Calculated properties

r²SCAN+rVV10 run on AgSnSe₂ in R3̄m finished: signed spin polarisation of the current (majority +, minority −) = 0.00 %, RMS Fermi velocity vF,rms = 9.48 10⁵ m/s, smallest unscreened plasma frequency for any polarisation direction = 4.57 eV, ρλ product = 19.6 10⁻¹⁶ Ω m², ρλ figure of merit along the optimum axis = 18.5 10⁻¹⁶ Ω m², ρλ figure of merit along the least favorable axis = 22.3 10⁻¹⁶ Ω m²
Boltzmann equation in r²SCAN run on GdVO4 in I41/amd finished: fraction of the phonon thermal conductivity carried by interband tunneling at room temperature (r2SCAN BTE) = 4.00 %, ⟨Γ/ω⟩ (phonon BTE, r2SCAN, 300 K) = 2.00 %
HSE06 with spin-orbit coupling run on chalcopyrite-type ZnGeP₂, donors: 5, acceptors: 5, bias: 0.7 finished: theoretical minimum direct gap minus fundamental gap = 0.17 eV, electron density-of-states effective mass on the n side = 0.95 m0
r²SCAN run on K₄GaAl₂Si₃O₁₂Br in Cc finished: ρ = 2.58 g/cc, energy relative to competing phases = 7 meV per atom, cohesive energy Ec = 5.52 eV per atom
DD-RSH-CAM with spin-orbit coupling run on LuAuO₂ in R3̄m finished: theoretical energy gap = 3.97 eV
r²SCAN, for the best-conducting or the mean polarisation run on α-Ta5Si3 in I4/mcm (remark: above a zero of ε1 at 0.92 eV that is too damped to count) finished: energy of the first plasmon for the polarisation of highest conductivity or averaged over polarisations = 21.18 eV
r²SCAN run on Ni₂Bi₃ in P6₃/mmc, (0001) surface plane, non-spin-polarized finished: work function φ = 4.29 eV
HSEsol run on chalcopyrite BeSiAs₂ finished: theoretical direct gap Eg^dir = 1.55 eV, theoretical Eg^SOC = 1.44 eV, ρ = 4.19 g/cc, energy relative to competing phases = -118 meV per atom
r²SCAN run on Tl₆WO₁₂ in R3̄ finished: magnetic moment = 0.00 μB per atom
HSE06 run on Ba₈Bi₄O₃ in I4/mmm finished: theoretical energy gap = 0.00 eV
B3LYP run on orthorhombic BaPbO₃ finished: magnetic moment = 0.00 μB per atom
r²SCAN, from the optical spectrum run on ZrMoSi in Pnma finished: Drude plasma energy ħω_p = 3.03 eV
Boltzmann equation in r²SCAN run on BaMg₂P₂ in P3̄m1 finished: fraction of the phonon thermal conductivity carried by interband tunneling at room temperature (r2SCAN BTE) = 1.00 %, max/min LTC anisotropy at room temperature (DFT-r2SCAN + BTE) = 1.37, lattice thermal conductivity along the least conductive direction at room temperature (BTE, r2SCAN) = 5.19 W/m·K, ⟨Γ/ω⟩ (phonon BTE, r2SCAN, 300 K) = 1.20 %, isotropic average of the lattice thermal conductivity tensor at room temperature (Boltzmann transport, r2SCAN meta-GGA) = 6.47 W/m·K
r²SCAN+U run on Cs₄ZnP₂ in R3̄m finished: theoretical direct gap Eg^dir = 1.46 eV
r²SCAN run on Co₃Al₂Si in P3̄m1, (0001) surface plane finished: surface energy γ = 2.38 J/m^2
r²SCAN+rVV10 run on Chevrel-phase Mo₃Te₄ finished: ρ = 7.40 g/cc, cohesive energy Ec = 4.29 eV per atom, DOS at the Fermi level = 0.37 per eV per atom